{"formula": "RbMg₄P₂As", "sg": "P4/mmm", "case": "+3.6% [100] uniaxial strain", "xc": "HSE06", "volume [Å³/atom]": 25.9}
{"formula": "intermetallic BaSrNiGa", "sg": "R3m", "case": "at 2 gigapascals", "xc": "PBEsol", "volume [Å³/atom]": 29.7}
{"formula": "Ba₄LiZn₃Ge₄ (barium lithium zinc germanide)", "sg": "I4̄2m", "xc": "PBEsol", "volume [Å³/atom]": 25.6}
{"formula": "intermetallic TiIrRhPt", "sg": "Pmmm", "case": "-3% [100] uniaxial strain", "xc": "PET-OMAD-S (machine-learned potential)", "volume [Å³/atom]": 14.0}
{"formula": "BeCu2GeTe4", "sg": "I-42m", "xc": "r2SCAN+rVV10", "volume [Å³/atom]": 25.3}
{"formula": "La₂RhNiB₂N₂", "sg": "P4̄m2", "xc": "SevenNet-0 (machine-learned potential)", "volume [Å³/atom]": 13.6}
{"formula": "MoPt2-type WPt₂", "case": "at 8 gigapascals", "xc": "PBEsol", "volume [Å³/atom]": 14.6}
{"formula": "K₅PS", "sg": "P4/mmm", "xc": "SOGGA", "volume [Å³/atom]": 31.3}
{"formula": "intermetallic WMoRu₅Rh", "sg": "Amm2", "xc": "r2SCAN+SOC", "volume [Å³/atom]": 14.0}
{"formula": "IrNiGe (iridium nickel germanide)", "sg": "P4/nmm", "xc": "SevenNet-0 (machine-learned potential)", "remark": "doubtful: it relaxed to a cell whose proportions differ from the given one's by over 8%", "volume [Å³/atom]": 14.0}
{"formula": "Li2ThSnSe4", "sg": "P2/m", "xc": "PBEsol", "volume [Å³/atom]": 24.0}
{"formula": "Si₇C", "sg": "Pmm2", "xc": "r2SCAN", "volume [Å³/atom]": 17.3}
{"formula": "La3InC", "sg": "Pm-3m", "xc": "PBEsol", "volume [Å³/atom]": 27.6}
{"formula": "ordered ZnS₀.₅Se₀.₅", "sg": "P4̄m2", "case": "+0.8% equibiaxial strain in (001)", "xc": "Stillinger-Weber (force field)", "volume [Å³/atom]": 21.5}
{"formula": "Ga2AlBSb4", "sg": "P3m1", "xc": "LDA", "volume [Å³/atom]": 25.4}
{"formula": "LiCdPS₄", "sg": "I4̄", "xc": "PET-OMat-S (machine-learned potential)", "volume [Å³/atom]": 24.3}
{"formula": "ordered CsIn₀.₅Ga₀.₅Se₂", "sg": "C2", "xc": "optB88-vdW", "volume [Å³/atom]": 35.5}
{"formula": "Cd₄Hg₂Se₄TeS", "sg": "Cm", "xc": "r2SCAN", "volume [Å³/atom]": 29.4}
{"formula": "Rh2In2Sn", "sg": "P-3m1", "case": "-3% biaxial strain in the (0001) plane", "xc": "PBEsol", "volume [Å³/atom]": 18.3}
{"formula": "Cr2O", "sg": "P-3m1", "xc": "r2SCAN", "remark": "not the ground state; doubtful", "volume [Å³/atom]": 9.4}
{"formula": "ordered Zr₀.₅Ti₁.₅N", "sg": "Imma", "xc": "MACE-MPA-0 (machine-learned potential)", "volume [Å³/atom]": 13.4}
{"formula": "CoBiS (cobalt bismuth sulfide)", "sg": "Pmn2₁", "xc": "PET-OMat-S (machine-learned potential)", "volume [Å³/atom]": 18.4}
{"formula": "ordered In₀.₅Al₀.₅P₀.₅As₀.₅", "sg": "R3m", "case": "at 2 gigapascals", "xc": "PBEsol", "volume [Å³/atom]": 23.4}
{"formula": "In3Al2Ga2SbAs6", "sg": "Cm", "xc": "PBEsol", "volume [Å³/atom]": 25.7}